Computed values

r²SCAN run on cubic copper [Fm-3m], tensile axis ∥ [211], all other σij = 0 (remark: past the first instability in r2SCAN) finished: separation of the neighboring copper atoms pulled apart most under tensile loading to 10% strain = 2.702 Å, separation of the neighboring copper atoms pulled apart most under tensile loading to 12.5% strain = 2.750 Å, separation of the neighboring copper atoms pulled apart most under tensile loading to 15% strain = 2.798 Å, separation of the neighboring copper atoms pulled apart most under tensile loading to 17.5% strain = 2.846 Å, separation of the neighboring copper atoms pulled apart most under tensile loading to 20% strain = 2.895 Å, separation of the neighboring copper atoms pulled apart most under tensile loading to 22.5% strain = 2.944 Å